Calculated properties

[GGA-PBEsol] Ga2RuLi [Fm-3m, #225]: density of states N(E) averaged over approximately E_F ± 0.2 eV = 0.414 states/eV per atom, ⟨v_F⟩ = 7.136 10⁵ m/s, ħω_p (directional average) = 6.659 eV, product of resistivity and electron mean free path, averaged over directions = 8.558 10⁻¹⁶ Ω m²
[r²SCAN] TaW2NbP4 [P-6m2]: density of states N(E) averaged over approximately E_F ± 0.2 eV = 0.429 states/eV per atom
[rMS-RPBEl] TaAu [P4/mmm]: density of states N(E) averaged over approximately E_F ± 0.2 eV = 0.647 states/eV per atom, ⟨v_F⟩ = 6.452 10⁵ m/s
[r2SCAN+SOC] AuCo2Hf [P4/mmm, #123]: density of states N(E) averaged over approximately E_F ± 0.2 eV = 0.315 states/eV per atom, maximum site-projected spin moment = 0.785 μ_B, maximum absolute site-resolved orbital moment m_orb = 0.031 μ_B
[TM] Zn3CuTe4 [P-43m, #215], +1% (110) biaxial strain: density of states N(E) averaged over approximately E_F ± 0.2 eV = 0.516 states/eV per atom
[HSE] Ga2Ti6C [P4/mmm, #123], +1% strain applied along the [001] axis: density of states N(E) averaged over approximately E_F ± 0.2 eV = 0.635 states/eV per atom, energy relative to the unstrained structure = 0.743 meV per atom, uniaxial normal stress (compression negative) = 1.644 GPa
[MS-B86bl] MgMo2Au3 [P4/mmm]: density of states N(E) averaged over approximately E_F ± 0.2 eV = 0.634 states/eV per atom
[r²SCAN] Ti3Ag [Pm-3n], -1% biaxial strain in the (001) plane: density of states N(E) averaged over approximately E_F ± 0.2 eV = 1.088 states/eV per atom, energy relative to the unstrained structure = 2.637 meV per atom, half-trace of the in-plane stress tensor (compression negative) = -2.588 GPa